We ran LAK on r2SCAN geometries on an O atom (bonded to 2 Ga and 1 Zn; 3.47 Å from the defect) at an O vacancy (charge +2; the missing O was bonded to 2 Ga and 1 Zn; nearest metals Zn at 1.8 Å, Ga at 2.1 Å, Ga at 2.6 Å, Zn at 3.0 Å and Ga at 3.3 Å) in amorphous oxide of Ga and Zn in the atomic ratio 2:1 (remark: such values missed their lab check; a learned potential made the glass) and found that its ¹⁷O quadrupole coupling constant (C_Q) is 3.93 MHz.
When an O atom (bonded to 4 In; 3.14 Å from the defect) at interstitial H (charge -1; as a hydroxyl; nearest metals In at 2.6 Å, Zn at 2.8 Å, In at 2.8 Å, In at 2.9 Å and In at 3.0 Å) in amorphous 3:1:1 indium-gallium-zinc oxide is calculated with HSE06 on r2SCAN geometries (remark: such values missed their lab check; a learned potential made the glass; it may ionize in a larger cell; metals trap two of the electrons, and in HSE06 such forms are almost never as stable as charge +1; includes a lasting rearrangement of the glass), the ¹⁷O quadrupole coupling constant (C_Q) is 2.44 MHz.
When an O atom (bonded to 2 In and 1 Zn; to 2 In and 2 Zn without the defect; 2.74 Å from the defect) at an O vacancy holding one H (charge +1; as H on metal; the missing O was bonded to 4 In; nearest metals In at 2.0 Å, In at 2.3 Å, In at 2.5 Å, In at 2.9 Å and Zn at 3.4 Å) in amorphous oxide of In and Zn in the atomic ratio 5:1 is calculated with LAK on r2SCAN geometries (remark: such values missed their lab check; a learned potential made the glass), the ¹⁷O quadrupole coupling constant (C_Q) is 4.13 MHz.
We ran HSE06 on r2SCAN geometries on an O atom (bonded to 2 In and 1 Ga; 3.66 Å from the defect) at an O vacancy (charge +2; the missing O was bonded to 2 In, 1 Ga and 1 Zn; nearest metals Ga at 2.0 Å, In at 2.1 Å, Zn at 2.2 Å, In at 2.2 Å and In at 3.4 Å) in amorphous 3:2:1 indium-gallium-zinc oxide (remark: such values missed their lab check; a learned potential made the glass) and found that its ¹⁷O quadrupole coupling constant (C_Q) is 5.47 MHz.
When an O atom (bonded to 1 In and 3 Zn; to 1 In and 4 Zn without the defect; 3.19 Å from the defect) at an O vacancy holding two H (charge 0; as two H on metals; the missing O was bonded to 1 In and 3 Zn; nearest metals In at 2.0 Å, Zn at 2.1 Å, Zn at 2.1 Å, Zn at 2.3 Å and In at 3.3 Å) in amorphous oxide of In and Zn in the atomic ratio 1:3 is calculated with r2SCAN (remark: such values missed their lab check; a learned potential made the glass), the ¹⁷O quadrupole coupling constant (C_Q) is 2.83 MHz and the EFG tensor asymmetry is 0.14.
When an O atom (bonded to 1 In and 3 Zn; to 1 In and 2 Zn without the defect; 2.98 Å from the defect) at an O vacancy (charge 0; the missing O was bonded to 2 In and 2 Zn; nearest metals In at 1.7 Å, Zn at 1.9 Å, Zn at 2.1 Å, In at 2.9 Å and Zn at 3.2 Å) in amorphous oxide of In and Zn in the atomic ratio 1:5 is calculated with LAK on r2SCAN geometries (remark: such values missed their lab check; a learned potential made the glass; it may ionize in a larger cell; the sign means little, as η is near 1), the ¹⁷O quadrupole coupling constant (C_Q) is -1.25 MHz.
When an O atom (bonded to 1 In and 2 Ga at 1.82 to 2.26 Å) (the higher in coupling of 2 such) in amorphous 2:3:1 indium-gallium-zinc oxide (quenched, defect-free, sample ID 3) is calculated with LAK on r2SCAN geometries (remark: such values missed their lab check; a learned potential made the glass), the ¹⁷O quadrupole coupling constant (C_Q) is 4.57 MHz.
When an O atom (bonded to 2 In and 2 Ga; 2.90 Å from the defect) at an O vacancy (charge 0; the missing O was bonded to 3 Ga; nearest metals Ga at 1.5 Å, Ga at 1.5 Å, Ga at 2.4 Å, Ga at 3.0 Å and Ga at 3.0 Å) in amorphous In-Ga oxide (In:Ga = 1:2) is calculated with HSE06 on r2SCAN geometries (remark: such values missed their lab check; a learned potential made the glass), the ¹⁷O quadrupole coupling constant (C_Q) is 1.04 MHz.
We ran HSE06 on r2SCAN geometries on an O atom (bonded to 2 Ga and 1 Zn; 3.36 Å from the defect) at interstitial H (charge -1; as H on metal; nearest metals In at 1.8 Å, In at 3.0 Å, Ga at 3.1 Å, Ga at 3.2 Å and Ga at 3.2 Å) in amorphous 1:4:1 indium-gallium-zinc oxide (remark: such values missed their lab check; a learned potential made the glass; usually not the lowest form at this charge; includes a lasting rearrangement of the glass) and found that its ¹⁷O quadrupole coupling constant (C_Q) is 2.33 MHz.
When an O atom (bonded to 1 In and 2 Ga; 3.74 Å from the defect) at interstitial H (charge +1; as a hydroxyl; nearest metals Ga at 2.2 Å, In at 2.6 Å, In at 3.0 Å, Ga at 3.1 Å and In at 3.2 Å) in amorphous oxide of In and Ga in the atomic ratio 3:1 is calculated with r2SCAN (remark: such values missed their lab check; a learned potential made the glass), the ¹⁷O quadrupole coupling constant (C_Q) is 4.70 MHz and the EFG tensor asymmetry is 0.82.
When an O atom (bonded to 4 Zn; 3.10 Å from the defect) at an O vacancy (charge 0; the missing O was bonded to 4 Zn; nearest metals Zn at 1.4 Å, Zn at 1.6 Å, Zn at 1.7 Å, Zn at 2.3 Å and Zn at 3.1 Å) in amorphous In-Zn oxide (In:Zn = 1:2) is calculated with HSE06 on r2SCAN geometries (remark: such values missed their lab check; a learned potential made the glass), the ¹⁷O quadrupole coupling constant (C_Q) is -1.65 MHz.
We ran LAK on r2SCAN geometries on an O atom (bonded to 2 Ga and 1 Zn at 1.87 to 1.97 Å) in amorphous In-Ga-Zn oxide (In:Ga:Zn = 1:3:6) (defect-free, quenched sample 7) (remark: such values missed their lab check; a learned potential made the glass; the sign means little, as η is near 1) and found that its ¹⁷O quadrupole coupling constant (C_Q) is 3.68 MHz.
We ran r2SCAN with semicore states on an O atom (bonded to 3 In and 1 Zn at 2.01 to 2.23 Å) in amorphous InGaZnO4 (cooled at 3 K/ps) (defect-free, quenched sample 6) (remark: such values missed their lab check; a learned potential made the glass) and found that its ¹⁷O quadrupole coupling constant (C_Q) is 2.51 MHz.
We ran r2SCAN on an O atom (bonded to 3 In and 1 Zn; 2.65 Å from the defect) at two interstitial H from a split H2 (charge 0; as one H on metal and a hydroxyl; the metals nearest to either H are Zn at 1.6 Å, Zn at 2.4 Å, In at 2.5 Å, Zn at 2.6 Å and In at 2.7 Å) in amorphous oxide of In and Zn in the atomic ratio 2:1 (remark: such values missed their lab check; a learned potential made the glass) and found that its ¹⁷O quadrupole coupling constant (C_Q) is -1.70 MHz and its EFG tensor asymmetry is 0.34.
When an O atom (bonded to 1 In and 2 Ga; 3.43 Å from the defect) at interstitial H (charge -1; as H on metal; nearest metals Ga at 1.7 Å, Ga at 1.8 Å, Ga at 2.7 Å, Ga at 3.2 Å and Ga at 3.2 Å) in amorphous oxide of In and Ga in the atomic ratio 1:5 is calculated with r2SCAN (remark: such values missed their lab check; a learned potential made the glass; usually not the lowest form at this charge), the ¹⁷O quadrupole coupling constant (C_Q) is 5.04 MHz and the EFG tensor asymmetry is 0.31.
We ran r2SCAN on an O atom (neighbours Ga at 1.88 Å (which has 4 O), Ga at 1.91 Å (4 O), Zn at 1.91 Å (3 O); 2.35 Å from the defect) at an O vacancy (charge +2; the missing O was bonded to 1 Ga and 3 Zn; nearest metals Ga at 2.1 Å, Zn at 2.2 Å, Zn at 2.3 Å, Zn at 2.4 Å and Zn at 3.7 Å) in amorphous oxide of Ga and Zn in the atomic ratio 1:1 (remark: such values missed their lab check; a learned potential made the glass) and found that its ¹⁷O quadrupole coupling constant (C_Q) is 6.38 MHz and its EFG tensor asymmetry is 0.70.
When an O atom (neighbours Ga at 1.90 Å (which has 4 O), Zn at 1.91 Å (4 O), In at 2.08 Å (5 O); 3.68 Å from the defect) at interstitial H (charge -1; as H on metal; nearest metals Zn at 1.7 Å, Ga at 1.8 Å, In at 2.6 Å, Ga at 3.0 Å and Zn at 3.0 Å) in amorphous 2:1:3 indium-gallium-zinc oxide is calculated with HSE06 on r2SCAN geometries (remark: such values missed their lab check; a learned potential made the glass; usually not the lowest form at this charge), the ¹⁷O quadrupole coupling constant (C_Q) is 4.59 MHz and the EFG tensor asymmetry is 0.11.
We ran r2SCAN on an O atom (bonded to 2 Ga and 1 Zn; 3.55 Å from the defect) at interstitial H (charge +1; as a hydroxyl; nearest metals Ga at 2.3 Å, Zn at 2.4 Å, Zn at 2.5 Å, Zn at 2.7 Å and Ga at 2.9 Å) in amorphous 1:3:2 indium-gallium-zinc oxide (remark: such values missed their lab check; a learned potential made the glass; includes a lasting rearrangement of the glass) and found that its ¹⁷O quadrupole coupling constant (C_Q) is 5.74 MHz and its EFG tensor asymmetry is 0.35.
When an O atom (bonded to 3 Ga at 1.86 to 1.89 Å) in amorphous oxide of Ga and Zn in the atomic ratio 5:1 (quenched, defect-free, sample ID 8) is calculated with LAK on r2SCAN geometries (remark: such values missed their lab check; a learned potential made the glass), the ¹⁷O quadrupole coupling constant (C_Q) is 5.22 MHz.
We ran HSE06 on r2SCAN geometries on an O atom (bonded to 1 In and 2 Ga; 3.11 Å from the defect) at interstitial H (charge -1; as a hydroxyl; nearest metals Ga at 2.3 Å, Ga at 2.3 Å, Zn at 2.8 Å, Zn at 3.0 Å and In at 3.0 Å) in amorphous 1:2:1 indium-gallium-zinc oxide (remark: such values missed their lab check; a learned potential made the glass; metals trap two of the electrons, and in HSE06 such forms are almost never as stable as charge +1; includes a lasting rearrangement of the glass) and found that its ¹⁷O quadrupole coupling constant (C_Q) is 4.41 MHz.
When an O atom (bonded to 1 In and 2 Ga; 3.24 Å from the defect) at an O vacancy (charge +2; the missing O was bonded to 3 In; nearest metals In at 2.3 Å, In at 2.6 Å, Ga at 2.9 Å, In at 3.3 Å and Ga at 3.4 Å) in amorphous oxide of In and Ga in the atomic ratio 2:1 is calculated with HSE06 on r2SCAN geometries (remark: such values missed their lab check; a learned potential made the glass), the ¹⁷O quadrupole coupling constant (C_Q) is 6.03 MHz.
We ran r2SCAN on an O atom (bonded to 2 Ga and 1 Zn; 1.87 Å from the defect) at interstitial H (charge -1; as a hydroxyl; nearest metals Ga at 2.3 Å, Zn at 2.4 Å, Ga at 2.6 Å, Ga at 2.7 Å and Zn at 2.8 Å) in amorphous oxide of Ga and Zn in the atomic ratio 1:2 (remark: such values missed their lab check; a learned potential made the glass; it may ionize in a larger cell; metals trap two of the electrons, and in HSE06 such forms are almost never as stable as charge +1) and found that its ¹⁷O quadrupole coupling constant (C_Q) is 5.56 MHz and its EFG tensor asymmetry is 0.53.
We ran LAK on r2SCAN geometries on an O atom (bonded to 2 In and 2 Ga at 1.88 to 2.43 Å) in amorphous oxide of In and Ga in the atomic ratio 1:1 (quenched, defect-free, sample ID 6) (remark: such values missed their lab check; a learned potential made the glass) and found that its ¹⁷O quadrupole coupling constant (C_Q) is -3.70 MHz.